Simulation summary

r²SCAN run on intermetallic NaTa₇W₆Bi₂ (#123) finished: mean surface energy of the equilibrium shape = 0.72 J/m², share of the equilibrium shape on its main form of face = 76 %, flatness of the equilibrium shape = 6.27, elongation of the equilibrium shape = 1, sphericity of the equilibrium shape = 0.55, formation energy of a 5 nm particle = 0.131 eV per atom
r²SCAN+rVV10 run on TlZr2AsSe2 (P-3m1) finished: mean surface energy of the equilibrium shape = 0.54 J/m², share of the equilibrium shape on its main form of face = 43 %, flatness of the equilibrium shape = 1.86, elongation of the equilibrium shape = 1, sphericity of the equilibrium shape = 0.83, formation energy of a 5 nm particle = -1.129 eV per atom
r²SCAN run on ilmenite-type lithium tantalate (#148) finished: mean surface energy of the equilibrium shape = 0.58 J/m², share of the equilibrium shape on its main form of face = 41 %, flatness of the equilibrium shape = 3.04, elongation of the equilibrium shape = 1, sphericity of the equilibrium shape = 0.74, formation energy of a 5 nm particle = -2.835 eV per atom
r²SCAN run on yttrium manganese iron oxide (YMnFeO₄) (#10) finished: mean surface energy of the equilibrium shape = 0.77 J/m², share of the equilibrium shape on its main form of face = 50 %, flatness of the equilibrium shape = 1.07, elongation of the equilibrium shape = 1.18, sphericity of the equilibrium shape = 0.84, formation energy of a 5 nm particle = -2.459 eV per atom
r²SCAN+rVV10 run on hafnium silicon selenide (#164) finished: mean surface energy of the equilibrium shape = 0.37 J/m², share of the equilibrium shape on its main form of face = 63 %, flatness of the equilibrium shape = 4.09, elongation of the equilibrium shape = 1, sphericity of the equilibrium shape = 0.67, formation energy of a 5 nm particle = -0.764 eV per atom
r²SCAN+rVV10 run on intermetallic SrScRh₃Sn₂ (#129) finished: mean surface energy of the equilibrium shape = 0.85 J/m², share of the equilibrium shape on its main form of face = 57 %, flatness of the equilibrium shape = 2.78, elongation of the equilibrium shape = 1, sphericity of the equilibrium shape = 0.76, formation energy of a 5 nm particle = -0.691 eV per atom
r²SCAN run on GeB₃O₆ (#205) (remark: with most of the surface rearranged) finished: mean surface energy of the equilibrium shape = 0.33 J/m², share of the equilibrium shape on its main form of face = 100 %, flatness of the equilibrium shape = 1, elongation of the equilibrium shape = 1, sphericity of the equilibrium shape = 0.85, formation energy of a 5 nm particle = -2.239 eV per atom
r²SCAN run on L12 Ni3Ge (Pm-3m) finished: mean surface energy of the equilibrium shape = 1.94 J/m², flatness of the equilibrium shape = 1, elongation of the equilibrium shape = 1, sphericity of the equilibrium shape = 0.93, formation energy of a 5 nm particle = -0.072 eV per atom
r²SCAN+rVV10 run on cesium magnesium phosphide (CsMgP) (#129) finished: mean surface energy of the equilibrium shape = 0.35 J/m², share of the equilibrium shape on its main form of face = 60 %, flatness of the equilibrium shape = 3.5, elongation of the equilibrium shape = 1, sphericity of the equilibrium shape = 0.73, formation energy of a 5 nm particle = -0.712 eV per atom
r²SCAN run on KTlZnB₂O₅ (#2) finished: mean surface energy of the equilibrium shape = 0.23 J/m², share of the equilibrium shape on its main form of face = 60 %, flatness of the equilibrium shape = 2.37, elongation of the equilibrium shape = 2, sphericity of the equilibrium shape = 0.66, formation energy of a 5 nm particle = -2.037 eV per atom
r²SCAN run on yttrium zirconium nitride (Y₁₇Zr₂N₂₁) (#99) finished: mean surface energy of the equilibrium shape = 0.61 J/m², share of the equilibrium shape on its main form of face = 62 %, flatness of the equilibrium shape = 3.32, elongation of the equilibrium shape = 1, sphericity of the equilibrium shape = 0.68, formation energy of a 5 nm particle = -1.734 eV per atom
r²SCAN run on NaTa4Ni20Cu4Te4 (P4/mmm) finished: mean surface energy of the equilibrium shape = 0.42 J/m², share of the equilibrium shape on its main form of face = 83 %, flatness of the equilibrium shape = 8.71, elongation of the equilibrium shape = 1, sphericity of the equilibrium shape = 0.48
r²SCAN run on In2TiO3 (Pnma) (remark: with most of the surface rearranged) finished: mean surface energy of the equilibrium shape = 0.24 J/m², share of the equilibrium shape on its main form of face = 75 %, flatness of the equilibrium shape = 1.28, elongation of the equilibrium shape = 1.67, sphericity of the equilibrium shape = 0.81, formation energy of a 5 nm particle = -2.029 eV per atom
LDA run on platinum (#194) finished: mean surface energy of the equilibrium shape = 2.06 J/m², share of the equilibrium shape on its main form of face = 29 %, flatness of the equilibrium shape = 1.01, elongation of the equilibrium shape = 1, sphericity of the equilibrium shape = 0.94, formation energy of a 5 nm particle = 0.276 eV per atom [measured: Pt (Fm-3m): mean surface energy = 2.28 J/m² (polycrystal)]
r²SCAN+rVV10 run on mercury zinc manganese telluride (Hg₂ZnMnTe₄) (#121), face: (0 0 1) finished: mean surface energy of the equilibrium shape = 0.34 J/m², share of the equilibrium shape on its main form of face = 47 %, flatness of the equilibrium shape = 1.32, elongation of the equilibrium shape = 1, sphericity of the equilibrium shape = 0.90, formation energy of a 5 nm particle = -0.251 eV per atom
r²SCAN+rVV10 run on intermetallic CsTi₉Al₂Bi₃ (#164) finished: mean surface energy of the equilibrium shape = 0.42 J/m², share of the equilibrium shape on its main form of face = 81 %, elongation of the equilibrium shape = 1